Relaxed structures from a DFT study of these cases:
- N on Si's site with added H near the interface of Si2N2O on Si(001)
- N on Si's site near the interface of Si2N2O on Si(001)

They can include metastable forms and reference structures, such as a clean host or a free molecule. Learned potentials proposed many of the starting structures, and made any amorphous part.

A periodic cell (H8N51O25Si160, charge -2, net moment 1 μB), relaxed in HSE06:
244
Lattice="11.5491 0 0 0 11.5491 0 -0.0578 0.2343 28.0609" pbc="T T T"
O 7.343 7.489 0.097
N 11.328 0.229 0.163
N 3.508 3.323 0.368
Si 9.508 3.907 0.732
Si 6.543 11.5 0.675
Si 1.381 0.331 0.89
Si 5.102 3.689 0.943
Si 5.882 7.632 0.863
Si 1.365 7.76 0.915
Si 9.705 0.101 0.977
Si 10.481 7.8 1.011
Si 2.083 4.013 1.145
Si 1.896 9.805 2.039
Si 5.823 1.806 2.127
Si 9.63 5.86 2.09
Si 5.962 9.649 2.093
Si 5.587 5.709 2.191
Si 9.759 9.679 2.248
Si 9.536 2.056 2.255
Si 1.678 2.077 2.416
Si 1.93 5.972 2.367
Si 7.649 5.804 3.446
Si 3.9 9.755 3.377
Si 3.812 1.908 3.494
Si 7.638 1.984 3.602
Si 11.482 5.761 3.596
Si 7.789 9.615 3.563
Si 0.093 9.744 3.614
Si 11.367 2.033 3.749
Si 3.831 5.923 3.696
Si 3.84 3.874 4.874
Si 7.682 3.934 4.903
Si 7.693 7.696 4.9
Si -0.011 7.754 4.9
Si 3.872 7.893 4.915
Si 3.834 11.584 4.893
Si 7.708 11.572 4.914
Si 11.518 0.065 5.017
Si 11.484 3.939 5.053
Si 1.93 0.06 6.301
Si 1.935 3.885 6.276
Si 5.754 3.929 6.253
Si 9.552 3.93 6.344
Si 9.615 7.731 6.283
Si 1.921 7.775 6.259
Si 5.785 7.792 6.287
Si 5.768 11.599 6.259
Si 9.585 11.581 6.342
Si 5.772 1.999 7.612
Si 1.94 5.825 7.606
Si 5.752 5.84 7.632
Si 1.898 9.677 7.648
Si 1.932 1.986 7.656
Si 9.593 1.987 7.669
Si 9.599 5.837 7.695
Si 9.589 9.646 7.674
Si 5.78 9.703 7.656
Si -0.009 1.989 9.003
Si 3.859 2.011 8.994
Si 7.67 1.994 9.016
Si 0.02 5.788 8.995
Si 3.832 5.823 8.99
Si 7.664 5.823 9.034
Si -0.018 9.669 9.02
Si 3.838 9.684 8.99
Si 7.679 9.686 9.047
Si 0.018 7.709 10.34
Si 3.831 7.744 10.334
Si 3.85 11.628 10.322
Si 0.015 3.884 10.414
Si 3.829 3.925 10.383
Si 7.679 3.892 10.419
Si 7.641 7.744 10.383
Si -0.01 11.621 10.359
Si 7.7 11.634 10.383
Si 9.631 0.109 11.737
Si 1.934 0.151 11.681
Si 1.934 7.748 11.717
Si 5.708 7.695 11.74
Si 9.621 7.714 11.652
Si 5.758 11.621 11.696
Si 1.932 3.894 11.806
Si 5.735 3.874 11.762
Si 9.628 3.868 11.776
Si 1.931 9.752 12.946
Si 5.686 9.669 12.984
Si 9.633 9.653 12.956
Si 5.448 1.943 13.101
Si 5.703 5.776 13.144
Si 9.584 5.839 13.073
Si 1.957 5.855 13.129
Si 2.267 1.967 13.183
Si 9.682 1.972 13.223
N 3.871 1.822 13.658
Si 7.664 9.542 14.204
Si 0.021 9.831 14.275
Si 11.515 5.972 14.394
Si 3.776 9.736 14.369
Si 7.594 1.937 14.476
Si 7.663 5.754 14.459
Si 3.832 5.721 14.603
Si 0.177 2.047 14.663
Si 7.635 11.377 15.587
Si 7.598 7.735 15.719
Si 3.772 7.797 15.701
Si -0.004 7.998 15.66
Si 7.76 3.868 15.895
Si 0.071 4.181 15.871
Si 3.818 11.468 15.933
Si 11.472 11.513 15.929
Si 3.698 3.887 16.122
Si 9.559 8.231 16.892
Si 5.835 10.661 16.898
Si 5.648 8.158 17.049
Si 1.861 7.882 17.101
Si 9.371 11.132 17.136
Si 5.804 3.696 17.215
Si 9.73 4.416 17.263
Si 1.851 11.104 17.258
Si 1.876 4.692 17.359
O 9.294 1 18.008
N 1.889 9.451 18.009
N 9.106 9.601 18.037
N 1.671 6.356 18.07
N 6.071 2.199 18.266
H 10.026 3.375 18.27
Si 9.765 6.588 18.443
O 5.325 7.266 18.436
O 1.489 3.551 18.534
N 1.929 0.666 18.62
N 6.305 4.694 18.637
Si 6.146 0.504 18.705
N 8.26 7.173 19.079
Si 1.733 2.227 19.408
Si 5.498 5.975 19.414
Si 8.841 1.459 19.477
Si 6.632 3.262 19.491
Si 8.298 8.865 19.453
N 4.853 11.227 19.61
Si 3.311 0.357 19.707
Si 1.097 6.58 19.695
N 10.998 7.052 19.661
Si 1.649 9.467 19.7
N 7.49 0.483 19.873
H 7.899 6.691 19.894
O 6.817 9.397 19.941
N 3.364 2.06 19.984
N 8.234 3.014 19.965
N 4.104 5.147 20.014
O 0.077 9.671 20.067
N 2.092 7.927 20.373
O 10.107 1.179 20.455
N 2.53 10.637 20.623
Si 4.115 3.429 20.657
Si 10.832 8.408 20.719
Si 5.51 10.028 20.738
O 5.705 3.128 20.846
N 1.33 5.338 20.807
O 6.258 6.484 20.833
N 0.802 2.499 20.945
N 9.217 8.809 20.935
Si 2.99 5.487 21.246
N 4.724 8.61 21.445
Si 7.488 0.346 21.581
Si 10.839 2.081 21.585
Si 8.423 3.264 21.667
O 10.031 3.501 21.795
Si 1.336 3.913 21.781
Si 3.073 8.145 21.811
N 3.052 3.892 21.882
N 6.023 11.145 21.993
H 7.684 4.434 22.122
Si 5.901 7.463 22.097
O 11.496 8.187 22.194
Si 2.423 10.784 22.291
N 8.699 10.986 22.347
N 8.03 1.775 22.489
N 3.064 6.596 22.523
Si 8.673 9.302 22.471
N 7.164 8.478 22.749
O 3.609 11.716 22.78
O 1.079 11.435 22.855
N 2.578 9.263 23
Si 5.138 0.325 23.229
N 10.746 1.429 23.211
Si 9.131 0.727 23.399
N 5.169 2.034 23.403
H 6.033 2.553 23.356
N 0.799 4.268 23.445
N 5.381 6.399 23.474
H 6.774 8.828 23.622
Si 11.083 8.078 23.749
Si 0.805 1.102 23.883
O 7.946 6.058 23.875
N 9.721 9.133 23.915
N 2.193 2.139 23.967
Si 3.774 5.983 23.987
N 10.525 6.503 23.965
Si 3.866 2.614 24.297
N 3.494 4.325 24.448
Si 11.313 5.104 24.434
Si 6.525 5.988 24.618
Si 2.175 9.359 24.648
Si 1.888 3.692 24.672
Si 9.202 5.943 24.839
N 5.422 11.362 24.829
N 0.864 8.213 24.852
N 8.526 11.585 24.909
N 9.871 4.36 25.035
H 1.738 10.686 24.965
H 5.19 10.43 25.142
O 6.551 4.502 25.264
Si 9.204 10.05 25.274
O 0.558 0.73 25.448
N 3.201 6.797 25.408
O 3.435 9.307 25.749
O 6.437 7.146 25.767
N 0.677 5.528 25.88
Si 1.506 6.985 25.874
N 4.124 2.083 25.968
Si 5.423 0.993 26.066
N 6.868 1.971 26.148
O 8.091 9.205 26.12
N 9.793 1.748 26.335
N 1.638 3.246 26.341
O 8.903 6.69 26.252
O 10.412 10.501 26.276
Si 8.258 0.991 26.371
Si 10.974 0.485 26.539
Si 9.764 3.44 26.459
Si 6.883 3.633 26.615
Si 7.699 7.723 26.604
Si 3.536 7.951 26.651
Si 2.942 2.436 27.147
Si 0.803 4.419 27.262
N 8.378 3.886 27.382
N 1.979 7.67 27.394
O 5.451 11.688 27.464
O 5.795 4.221 27.61
N 10.795 3.984 27.705
O 4.7 8.018 27.734
H 10.023 8.164 27.658
O 2.403 1.017 27.789
N 8.142 0.297 28.005

A periodic cell (H9N51O25Si160, charge -2), relaxed in r2SCAN:
245
Lattice="11.5491 0 0 0 11.5491 0 -0.0578 0.2343 28.0609" pbc="T T T"
O 7.356 7.472 0.109
N 11.325 0.23 0.168
N 3.5 3.332 0.357
Si 9.492 3.906 0.721
Si 6.536 11.485 0.676
Si 1.38 0.333 0.893
Si 5.1 3.695 0.924
Si 5.891 7.627 0.87
Si 1.365 7.766 0.911
Si 9.698 0.097 0.983
Si 10.481 7.804 0.987
Si 2.075 4.021 1.141
Si 1.9 9.809 2.033
Si 5.816 1.808 2.107
Si 9.624 5.866 2.068
Si 5.959 9.645 2.093
Si 9.526 2.06 2.249
Si 5.586 5.705 2.185
Si 9.756 9.672 2.241
Si 1.672 2.084 2.412
Si 1.923 5.978 2.363
Si 7.649 5.81 3.435
Si 3.899 9.758 3.372
Si 3.808 1.918 3.485
Si 7.628 1.989 3.59
Si 11.472 5.77 3.586
Si 7.788 9.621 3.556
Si 0.092 9.749 3.604
Si 11.359 2.039 3.74
Si 3.828 5.927 3.688
Si 3.832 0.043 4.882
Si 3.835 3.882 4.869
Si 7.677 3.94 4.892
Si 7.69 7.705 4.891
Si 11.532 7.763 4.894
Si 3.87 7.897 4.908
Si 7.703 11.578 4.904
Si 11.512 0.07 5.007
Si 11.475 3.947 5.042
Si 5.764 0.057 6.25
Si 5.75 3.94 6.244
Si 1.916 7.783 6.249
Si 1.926 0.067 6.289
Si 1.926 3.896 6.266
Si 9.545 3.941 6.337
Si 5.784 7.801 6.277
Si 9.609 7.753 6.276
Si 9.581 11.591 6.333
Si 1.925 1.994 7.64
Si 5.77 2.009 7.597
Si 1.933 5.836 7.597
Si 5.75 5.852 7.622
Si 1.892 9.686 7.638
Si 5.778 9.712 7.646
Si 9.588 1.994 7.66
Si 9.593 5.859 7.677
Si 9.582 9.665 7.679
Si -0.014 2.001 8.991
Si 3.854 2.022 8.972
Si 7.665 2.007 9.006
Si 0.008 5.818 8.977
Si 3.828 5.841 8.976
Si 7.663 5.851 9.018
Si -0.018 9.685 9.02
Si 3.835 9.679 8.975
Si 7.668 9.707 9.051
Si 0.02 7.727 10.343
Si 3.83 7.751 10.335
Si 3.846 11.631 10.292
Si -0.016 0.093 10.36
Si 7.682 0.109 10.392
Si -0.008 3.91 10.38
Si 3.826 3.936 10.358
Si 7.688 3.915 10.39
Si 7.638 7.762 10.383
Si 9.619 7.726 11.65
Si 1.945 0.124 11.665
Si 9.621 0.112 11.739
Si 5.746 3.912 11.722
Si 5.707 7.715 11.743
Si 1.939 7.763 11.725
Si 5.726 11.612 11.7
Si 1.908 3.936 11.753
Si 9.622 3.88 11.766
Si 5.502 1.986 13.042
Si 5.661 9.675 13.017
Si 9.627 9.658 12.962
Si 1.955 9.755 12.982
Si 2.166 2.003 13.087
Si 5.716 5.789 13.139
Si 9.588 5.847 13.065
Si 1.962 5.861 13.131
Si 9.664 1.98 13.213
N 3.843 2.067 13.643
Si 7.657 9.542 14.213
Si 0.021 9.834 14.274
Si 11.517 5.976 14.39
Si 3.778 9.786 14.447
Si 7.58 1.921 14.493
Si 7.675 5.757 14.455
H 3.825 2.454 14.613
Si 3.852 5.766 14.599
Si 0.159 2.04 14.662
Si 7.61 11.361 15.615
Si 7.597 7.726 15.727
Si 3.784 7.817 15.707
Si 0.005 7.996 15.658
Si 7.758 3.868 15.893
Si 0.07 4.18 15.86
Si 11.498 11.501 15.939
Si 3.847 11.564 15.967
Si 3.748 4.02 16.194
Si 9.569 8.222 16.89
Si 5.797 10.634 16.916
Si 1.87 7.871 17.104
Si 5.657 8.148 17.076
Si 9.378 11.131 17.136
Si 5.828 3.706 17.242
Si 1.905 11.081 17.245
Si 9.735 4.399 17.266
Si 1.853 4.686 17.369
O 9.303 1.004 18.006
N 1.881 9.426 18.016
N 9.112 9.595 18.041
N 1.663 6.341 18.073
N 6.084 2.196 18.275
H 10.049 3.355 18.266
Si 9.768 6.578 18.445
O 1.481 3.537 18.534
O 5.32 7.252 18.459
N 1.923 0.65 18.619
Si 6.15 0.49 18.703
N 6.336 4.693 18.664
N 8.259 7.161 19.077
Si 1.731 2.205 19.404
Si 5.51 5.965 19.436
Si 8.852 1.447 19.483
Si 6.648 3.252 19.51
Si 8.296 8.855 19.458
N 4.856 11.219 19.623
Si 3.31 0.345 19.707
Si 1.096 6.569 19.704
N 10.996 7.04 19.671
Si 1.639 9.457 19.703
N 7.5 0.469 19.876
H 7.912 6.678 19.901
N 3.369 2.051 19.978
N 8.249 3.002 19.98
N 4.114 5.135 20.025
O 6.815 9.379 19.951
O 0.065 9.666 20.069
N 2.086 7.918 20.38
O 10.119 1.158 20.46
N 2.521 10.628 20.621
Si 4.12 3.409 20.668
Si 10.828 8.4 20.729
Si 5.506 10.013 20.743
N 1.331 5.321 20.808
N 0.808 2.481 20.949
O 5.713 3.109 20.86
O 6.276 6.474 20.853
N 9.21 8.787 20.946
Si 2.994 5.47 21.255
N 4.722 8.594 21.45
Si 7.491 0.334 21.586
Si 10.848 2.063 21.593
Si 8.433 3.259 21.684
O 10.044 3.49 21.806
Si 1.337 3.898 21.782
Si 3.068 8.129 21.82
N 3.053 3.873 21.888
N 6.029 11.128 21.998
H 7.695 4.431 22.132
Si 5.905 7.457 22.111
O -0.04 8.193 22.2
Si 2.42 10.775 22.287
N 8.709 10.976 22.347
N 8.031 1.768 22.5
N 3.048 6.58 22.535
Si 8.673 9.293 22.481
N 7.16 8.478 22.767
O 3.608 11.719 22.755
O 1.071 11.412 22.862
N 2.587 9.258 23.006
Si 5.136 0.314 23.223
N 10.748 1.418 23.223
Si 9.13 0.716 23.409
N 5.173 2.025 23.398
H 6.043 2.538 23.374
N 0.804 4.256 23.448
N 5.376 6.388 23.478
H 6.765 8.84 23.636
Si 11.09 8.074 23.755
Si 0.806 1.082 23.893
O 7.944 6.061 23.873
N 10.529 6.495 23.949
N 9.724 9.122 23.925
N 2.199 2.116 23.969
Si 3.771 5.97 23.996
Si 3.874 2.602 24.299
Si 11.315 5.098 24.431
N 3.496 4.31 24.453
Si 6.522 5.967 24.616
Si 1.889 3.669 24.668
Si 2.187 9.362 24.654
Si 9.206 5.938 24.829
N 5.407 11.345 24.825
N 0.87 8.217 24.86
N 8.514 11.563 24.911
N 9.867 4.348 25.021
H 1.771 10.692 24.98
H 5.198 10.404 25.132
O 6.548 4.465 25.229
Si 9.199 10.033 25.284
N 3.203 6.778 25.42
O 0.562 0.72 25.46
O 3.454 9.294 25.747
O 6.433 7.104 25.788
N 0.654 5.54 25.89
Si 1.505 6.983 25.883
N 4.122 2.071 25.972
Si 5.411 0.969 26.07
N 6.856 1.95 26.148
O 8.075 9.189 26.122
O 8.915 6.68 26.249
N 9.784 1.736 26.328
N 1.627 3.243 26.338
O 10.409 10.489 26.287
Si 8.249 0.976 26.369
Si 9.756 3.429 26.448
Si 10.971 0.477 26.545
Si 6.87 3.618 26.599
Si 7.7 7.701 26.611
Si 3.548 7.94 26.655
Si 2.938 2.433 27.144
Si 0.791 4.42 27.262
N 8.364 3.88 27.366
N 1.988 7.672 27.398
O 5.439 11.656 27.464
O 5.777 4.233 27.579
H 10.028 8.183 27.634
N 10.784 3.973 27.698
O 4.716 8.02 27.734
O 2.403 1.013 27.787
N 8.136 0.283 28.004

A periodic cell (H9N51O25Si160, charge -2), relaxed in r2SCAN:
245
Lattice="11.5491 0 0 0 11.5491 0 -0.0578 0.2343 28.0609" pbc="T T T"
O 7.357 7.479 0.101
N 11.337 0.231 0.161
N 3.512 3.327 0.352
Si 9.505 3.908 0.726
Si 6.545 11.484 0.67
Si 1.395 0.33 0.883
Si 5.11 3.694 0.925
Si 5.893 7.627 0.868
Si 1.379 7.764 0.915
Si 9.711 0.093 0.982
Si 10.494 7.798 0.998
Si 2.088 4.016 1.139
Si 1.921 9.807 2.032
Si 5.831 1.803 2.106
Si 9.644 5.858 2.087
Si 5.98 9.639 2.101
Si 5.602 5.702 2.189
Si 9.544 2.053 2.252
Si 9.775 9.669 2.251
Si 1.692 2.075 2.408
Si 1.948 5.97 2.364
Si 3.917 9.745 3.383
Si 3.826 1.903 3.489
Si 7.665 5.796 3.452
Si 7.644 1.971 3.594
Si 11.503 5.756 3.596
Si 7.809 9.6 3.576
Si 0.12 9.741 3.609
Si 11.384 2.026 3.742
Si 3.846 5.913 3.698
Si 3.857 3.864 4.878
Si 7.695 3.916 4.903
Si 7.719 7.68 4.922
Si 0.029 7.752 4.902
Si 3.896 7.88 4.922
Si 3.854 11.579 4.893
Si 7.725 11.563 4.92
Si -0.008 0.06 5.016
Si 11.506 3.928 5.05
Si 1.952 0.052 6.308
Si 1.954 3.87 6.284
Si 5.769 3.912 6.259
Si 9.573 3.908 6.339
Si 9.667 7.716 6.285
Si 1.955 7.76 6.283
Si 5.801 7.777 6.305
Si 5.784 11.589 6.267
Si 9.612 11.572 6.343
Si 5.79 1.986 7.625
Si 1.978 5.799 7.631
Si 5.771 5.818 7.644
Si 1.957 1.974 7.672
Si 9.619 1.973 7.68
Si 9.655 5.811 7.688
Si 9.619 9.634 7.672
Si 1.932 9.674 7.667
Si 5.795 9.695 7.669
Si 0.018 1.971 9.025
Si 3.879 1.996 9.021
Si 7.696 1.99 9.022
Si 0.065 5.723 9.025
Si 3.861 5.77 9.035
Si 7.714 5.828 8.995
Si 0.01 9.649 9.029
Si 3.865 9.686 9.033
Si 7.707 9.69 9.038
Si 0.021 7.668 10.322
Si 3.851 7.716 10.338
Si 3.888 0.09 10.387
Si 7.731 3.92 10.379
Si 7.668 7.739 10.352
Si 0.008 11.602 10.379
Si 7.691 11.627 10.388
Si 0.109 3.821 10.497
Si 3.887 3.867 10.463
Si 9.629 7.706 11.644
Si 9.629 0.099 11.731
Si 1.929 7.643 11.686
Si 5.746 7.698 11.717
Si 1.946 11.622 11.729
Si 5.795 0.169 11.77
Si 5.847 3.842 11.773
Si 9.659 3.877 11.765
Si 2.036 3.71 11.972
Si 1.887 9.631 12.915
Si 9.619 9.644 12.948
Si 5.704 9.686 12.946
Si 1.974 5.777 13.143
Si 5.756 5.775 13.117
Si 9.594 5.842 13.075
Si 5.668 2.031 13.222
Si 9.657 1.979 13.19
Si 1.953 1.707 13.468
Si 7.653 9.559 14.207
Si 3.758 9.615 14.274
Si -0.004 9.806 14.272
Si 7.691 1.966 14.449
Si -0.027 5.957 14.394
Si 7.679 5.782 14.478
Si 3.879 5.754 14.564
Si 11.499 2.022 14.704
N 3.065 1.274 14.759
H 3.318 2.162 15.263
Si 7.608 11.419 15.56
Si 3.754 7.782 15.698
Si 7.572 7.771 15.732
Si -0.03 7.982 15.661
Si 3.542 11.418 15.694
Si 7.793 3.883 15.894
Si 0.051 4.179 15.881
Si 11.369 11.483 15.935
Si 3.781 4.066 16.183
Si 5.707 10.826 16.77
Si 9.538 8.227 16.9
Si 5.599 8.238 17.039
Si 1.834 7.885 17.088
Si 9.303 11.128 17.139
Si 5.846 3.759 17.216
Si 1.76 11.099 17.241
Si 9.736 4.419 17.298
Si 1.865 4.709 17.357
O 9.282 1.02 17.988
N 1.869 9.458 17.995
N 9.075 9.6 18.049
N 1.648 6.365 18.064
N 6.061 2.255 18.269
H 10.061 3.375 18.297
O 5.302 7.331 18.437
O 1.492 3.571 18.532
Si 9.749 6.587 18.455
N 1.922 0.688 18.575
N 6.331 4.751 18.645
Si 6.114 0.548 18.669
N 8.243 7.163 19.097
Si 1.722 2.237 19.395
Si 5.491 6.024 19.405
Si 8.83 1.479 19.46
Si 6.633 3.311 19.497
Si 8.276 8.859 19.462
N 4.839 11.235 19.58
Si 3.298 0.367 19.681
Si 1.081 6.592 19.694
N 10.984 7.065 19.666
Si 1.631 9.478 19.691
N 7.474 0.497 19.842
H 7.907 6.681 19.924
O 6.796 9.402 19.926
N 3.359 2.07 19.964
N 8.23 3.034 19.966
N 4.097 5.175 19.996
O 0.055 9.686 20.051
O 10.098 1.189 20.439
N 2.08 7.942 20.364
Si 4.107 3.442 20.642
N 2.502 10.662 20.602
Si 10.816 8.425 20.721
Si 5.489 10.04 20.718
O 5.698 3.158 20.846
N 1.316 5.349 20.802
O 6.247 6.514 20.834
N 0.795 2.505 20.934
N 9.197 8.807 20.943
Si 2.983 5.499 21.236
N 4.707 8.626 21.438
Si 7.478 0.357 21.557
Si 10.832 2.087 21.576
Si 8.42 3.284 21.67
O 10.031 3.515 21.792
Si 1.327 3.923 21.771
Si 3.059 8.152 21.81
N 3.044 3.9 21.865
N 6.012 11.157 21.967
H 7.683 4.456 22.123
Si 5.889 7.486 22.102
O -0.047 8.218 22.19
Si 2.409 10.799 22.273
N 8.691 10.998 22.33
N 8.019 1.789 22.478
N 3.046 6.603 22.522
Si 8.661 9.315 22.476
O 3.6 11.736 22.745
N 7.147 8.503 22.76
O 1.061 11.436 22.847
N 2.572 9.281 22.992
Si 5.13 0.334 23.206
N 10.736 1.438 23.205
Si 9.116 0.736 23.393
N 5.166 2.044 23.379
H 6.036 2.558 23.355
N 0.799 4.275 23.439
N 5.373 6.408 23.468
H 6.755 8.858 23.633
Si 11.085 8.093 23.746
Si 0.797 1.106 23.878
O 7.942 6.08 23.861
N 10.527 6.513 23.943
N 9.717 9.142 23.914
N 2.193 2.136 23.954
Si 3.768 5.988 23.984
Si 3.87 2.617 24.287
N 3.494 4.326 24.436
Si 11.313 5.115 24.427
Si 6.521 5.989 24.607
Si 2.184 9.38 24.645
Si 1.888 3.688 24.66
Si 9.203 5.955 24.821
N 5.413 11.364 24.805
N 0.868 8.233 24.851
N 8.514 11.584 24.901
N 9.866 4.366 25.017
H 1.769 10.711 24.969
H 5.214 10.421 25.111
O 6.553 4.49 25.23
Si 9.198 10.053 25.276
O 0.557 0.74 25.445
N 3.202 6.795 25.408
O 3.452 9.308 25.737
O 6.432 7.133 25.773
N 0.66 5.55 25.882
Si 1.505 6.998 25.875
N 4.127 2.08 25.957
Si 5.419 0.981 26.06
N 6.862 1.967 26.143
O 8.078 9.209 26.119
O 8.912 6.697 26.239
N 9.79 1.751 26.326
N 1.637 3.256 26.331
O 10.411 10.505 26.274
Si 8.256 0.992 26.367
Si 9.76 3.446 26.446
Si 10.976 0.491 26.539
Si 6.878 3.635 26.598
Si 7.699 7.72 26.604
Si 3.55 7.953 26.648
Si 2.945 2.439 27.135
Si 0.801 4.43 27.259
N 8.371 3.893 27.369
N 1.99 7.682 27.392
O 5.454 11.661 27.45
O 5.782 4.242 27.578
H 10.04 8.17 27.643
N 10.792 3.986 27.694
O 4.715 8.026 27.732
O 2.408 1.015 27.769
N 8.147 0.29 27.999

A periodic cell (H9N51O25Si160, charge -2), relaxed in r2SCAN:
245
Lattice="11.5491 0 0 0 11.5491 0 -0.0578 0.2343 28.0609" pbc="T T T"
O 7.356 7.467 0.109
N 11.327 0.232 0.169
N 3.502 3.331 0.357
Si 9.494 3.907 0.723
Si 6.535 11.484 0.676
Si 1.383 0.332 0.893
Si 5.101 3.696 0.924
Si 5.89 7.624 0.87
Si 1.367 7.765 0.913
Si 9.7 0.097 0.985
Si 10.482 7.804 0.988
Si 2.076 4.019 1.141
Si 1.904 9.809 2.032
Si 5.818 1.809 2.107
Si 9.626 5.865 2.072
Si 5.961 9.643 2.093
Si 5.586 5.704 2.187
Si 9.759 9.673 2.241
Si 9.528 2.06 2.251
Si 1.675 2.083 2.413
Si 1.928 5.976 2.364
Si 7.65 5.808 3.438
Si 3.901 9.757 3.374
Si 3.811 1.916 3.487
Si 7.629 1.988 3.591
Si 11.477 5.767 3.589
Si 7.789 9.62 3.557
Si 0.096 9.749 3.602
Si 11.363 2.039 3.741
Si 3.83 5.925 3.692
Si 3.835 0.042 4.884
Si 3.838 3.88 4.873
Si 7.679 3.937 4.895
Si 7.69 7.705 4.89
Si -0.01 7.764 4.891
Si 3.872 7.896 4.909
Si 7.704 11.577 4.906
Si 11.517 0.07 5.007
Si 11.48 3.945 5.046
Si 5.753 3.937 6.249
Si 1.93 0.067 6.292
Si 5.767 0.057 6.254
Si 1.93 3.892 6.271
Si 9.549 3.938 6.338
Si 1.92 7.784 6.251
Si 5.786 7.803 6.279
Si 9.613 7.753 6.265
Si 9.584 11.589 6.33
Si 1.932 1.991 7.65
Si 5.771 2.007 7.607
Si 1.939 5.836 7.597
Si 5.752 5.852 7.622
Si 1.898 9.686 7.643
Si 9.591 1.99 7.66
Si 9.598 5.862 7.666
Si 5.78 9.712 7.652
Si 9.586 9.661 7.668
Si -0.012 1.994 8.994
Si 3.858 2.017 8.99
Si 7.671 2.002 9.009
Si 0.009 5.816 8.969
Si 3.832 5.834 8.979
Si 7.673 5.852 9.009
Si -0.019 9.684 9.014
Si 3.839 9.691 8.989
Si 7.677 9.708 9.046
Si 3.852 0.085 10.324
Si 0.018 7.726 10.334
Si 3.834 7.749 10.332
Si 7.689 0.102 10.394
Si -0.008 3.91 10.371
Si 3.831 3.937 10.369
Si 7.699 3.92 10.379
Si 7.645 7.762 10.375
Si -0.009 11.631 10.361
Si 9.622 7.726 11.649
Si 1.936 0.14 11.684
Si 9.629 0.112 11.738
Si 1.9 3.922 11.746
Si 5.766 3.9 11.711
Si 5.715 7.719 11.737
Si 1.936 7.771 11.715
Si 5.748 11.624 11.719
Si 9.629 3.873 11.76
Si 5.669 9.675 13.012
Si 9.63 9.658 12.961
Si 1.952 9.757 12.977
Si 2.238 2.022 13.11
Si 5.459 2.007 13.061
Si 5.743 5.781 13.11
Si 9.589 5.84 13.059
Si 1.927 5.858 13.097
Si 9.676 1.978 13.217
N 3.856 2.148 13.486
Si 7.661 9.542 14.213
Si 0.022 9.837 14.274
Si 11.509 5.978 14.395
Si 3.779 9.774 14.441
Si 7.591 1.916 14.476
Si 3.84 5.783 14.512
Si 7.681 5.755 14.458
Si 0.168 2.029 14.652
Si 7.615 11.363 15.614
Si 7.601 7.724 15.726
Si 3.78 7.801 15.706
Si -0.004 8.001 15.658
H 3.311 2.816 15.785
Si 7.802 3.852 15.879
Si 0.05 4.169 15.855
Si 11.49 11.506 15.941
Si 3.83 11.593 15.922
Si 3.764 4.155 16.244
Si 9.566 8.219 16.898
Si 5.775 10.643 16.889
Si 1.86 7.878 17.1
Si 5.657 8.148 17.065
Si 9.376 11.125 17.136
Si 5.894 3.669 17.242
Si 1.91 11.077 17.227
Si 9.743 4.403 17.29
Si 1.794 4.712 17.397
O 9.301 1 18.009
N 1.882 9.423 18.016
N 9.11 9.59 18.049
N 1.647 6.35 18.083
N 6.091 2.183 18.276
H 10.062 3.353 18.283
O 5.316 7.238 18.447
O 1.481 3.525 18.529
Si 9.766 6.579 18.456
N 1.929 0.646 18.611
Si 6.154 0.468 18.696
N 6.327 4.679 18.655
N 8.255 7.155 19.089
Si 1.729 2.195 19.406
Si 5.51 5.96 19.433
Si 8.851 1.44 19.484
Si 6.643 3.243 19.517
Si 8.293 8.852 19.462
N 4.857 11.213 19.621
Si 3.312 0.339 19.7
Si 1.087 6.579 19.718
N 10.99 7.047 19.683
Si 1.637 9.461 19.7
N 7.499 0.462 19.878
H 7.916 6.676 19.918
N 3.368 2.047 19.976
N 8.244 2.997 19.983
N 4.11 5.13 20.017
O 6.81 9.373 19.952
O 0.063 9.673 20.071
N 2.082 7.921 20.383
O 10.117 1.155 20.464
N 2.521 10.628 20.621
Si 4.114 3.406 20.667
Si 10.824 8.411 20.734
Si 5.503 10.01 20.744
N 1.328 5.319 20.805
N 0.806 2.479 20.949
O 5.707 3.109 20.862
O 6.27 6.466 20.851
N 9.205 8.791 20.951
Si 2.992 5.469 21.251
N 4.719 8.589 21.449
Si 7.489 0.331 21.588
Si 10.846 2.061 21.595
Si 8.432 3.256 21.686
O 10.043 3.488 21.806
Si 1.334 3.896 21.782
Si 3.066 8.129 21.822
N 3.05 3.873 21.886
N 6.026 11.125 21.999
H 7.693 4.429 22.133
Si 5.902 7.453 22.11
O -0.042 8.203 22.204
Si 2.419 10.775 22.286
N 8.705 10.975 22.353
N 8.028 1.766 22.502
N 3.048 6.577 22.532
Si 8.668 9.291 22.487
N 7.157 8.473 22.768
O 3.605 11.72 22.758
O 1.07 11.412 22.861
N 2.587 9.258 23.007
Si 5.134 0.313 23.224
N 10.746 1.417 23.225
Si 9.128 0.715 23.413
N 5.171 2.024 23.397
H 6.043 2.535 23.383
N 0.802 4.255 23.447
N 5.375 6.385 23.477
H 6.764 8.825 23.642
Si 11.088 8.077 23.758
Si 0.805 1.081 23.894
O 7.943 6.059 23.871
N 10.529 6.496 23.947
N 9.718 9.12 23.93
N 2.197 2.116 23.969
Si 3.77 5.969 23.995
Si 3.872 2.601 24.299
Si 11.314 5.098 24.43
N 3.494 4.309 24.451
Si 6.522 5.965 24.615
Si 1.887 3.669 24.669
Si 2.187 9.362 24.656
Si 9.206 5.939 24.828
N 5.407 11.346 24.825
N 0.869 8.219 24.862
N 8.512 11.564 24.915
N 9.867 4.349 25.021
H 1.771 10.693 24.979
H 5.206 10.404 25.132
O 6.548 4.464 25.228
Si 9.196 10.034 25.289
N 3.202 6.78 25.417
O 0.561 0.718 25.461
O 3.453 9.295 25.749
O 6.433 7.105 25.785
N 0.657 5.538 25.887
Si 1.505 6.983 25.882
N 4.122 2.071 25.972
Si 5.411 0.969 26.071
O 8.071 9.19 26.127
N 6.855 1.952 26.15
O 8.915 6.681 26.247
N 9.785 1.737 26.329
N 1.628 3.241 26.339
O 10.407 10.489 26.289
Si 8.249 0.978 26.373
Si 9.756 3.431 26.449
Si 10.971 0.477 26.547
Si 6.871 3.619 26.601
Si 7.698 7.7 26.612
Si 3.548 7.939 26.655
Si 2.938 2.433 27.145
Si 0.792 4.42 27.262
N 8.364 3.881 27.367
N 1.989 7.669 27.398
O 5.439 11.655 27.463
O 5.778 4.237 27.578
H 10.032 8.178 27.633
N 10.784 3.976 27.698
O 4.717 8.017 27.733
O 2.405 1.012 27.786
N 8.136 0.285 28.007
